formula  space group  theory  remark  result
monoclinic HSBr  No. 4  HSE06  -  calculated direct gap E$_g$^dir 2.72 eV
hexagonal ordered Rb$_{0.5}$Na$_{0.5}$O  No. 194  r2SCAN  the crystal is unstable  energy required to liberate one O$_2$ molecule 1.19 eV per molecule